Calculated properties

binary-encounter-Bethe (BEB) theory on G0W0 levels//ωB97X-D3(BJ) gives gaseous Mg(NMe2)(OH) (name: (dimethylamido)(hydroxo)magnesium) (remark: not checked against measurements) a σ_ion (total, electron impact, 8 eV) of 0.0398 Å², a σ_ion (total, electron impact, 10 eV) of 0.466 Å², a σ_ion (total, electron impact, 12 eV) of 1.11 Å², a σ_ion (total, electron impact, 15 eV) of 2.61 Å², a σ_ion (total, electron impact, 20 eV) of 5.65 Å² and a σ_ion (total, electron impact, 30 eV) of 9.83 Å². binary-encounter-Bethe (BEB) theory on G0W0 levels//ωB97X-D3(BJ) gives gaseous HfH (name: hafnium monohydride) (remark: not checked against measurements) a σ_ion (total, electron impact, 8 eV) of 0.777 Å², a σ_ion (total, electron impact, 10 eV) of 2.06 Å², a σ_ion (total, electron impact, 12 eV) of 3.21 Å², a σ_ion (total, electron impact, 15 eV) of 4.73 Å², a σ_ion (total, electron impact, 20 eV) of 6.33 Å² and a σ_ion (total, electron impact, 30 eV) of 7.62 Å². binary-encounter-Bethe (BEB) theory on G0W0 levels//ωB97X-D3(BJ) predicts that gaseous Hf(MeCp)2 (name: bis(methylcyclopentadienyl)hafnium) (remark: not checked against measurements; a ground state's spin is unsure) has a σ_ion (total, electron impact, 8 eV) of 1.88 Å², a σ_ion (total, electron impact, 10 eV) of 3.92 Å², a σ_ion (total, electron impact, 12 eV) of 6.19 Å², a σ_ion (total, electron impact, 15 eV) of 10.4 Å², a σ_ion (total, electron impact, 20 eV) of 18.2 Å² and a σ_ion (total, electron impact, 30 eV) of 28.7 Å². binary-encounter-Bethe (BEB) theory on G0W0 levels//ωB97X-D3(BJ) predicts that gaseous HfMeF (name: fluoro(methyl)hafnium) (remark: not checked against measurements; the spin-orbit correction may lower a closed shell slightly too much) has a σ_ion (total, electron impact, 8 eV) of 0.437 Å², a σ_ion (total, electron impact, 10 eV) of 1.27 Å², a σ_ion (total, electron impact, 12 eV) of 2.11 Å², a σ_ion (total, electron impact, 15 eV) of 3.29 Å², a σ_ion (total, electron impact, 20 eV) of 5.44 Å² and a σ_ion (total, electron impact, 30 eV) of 8.03 Å².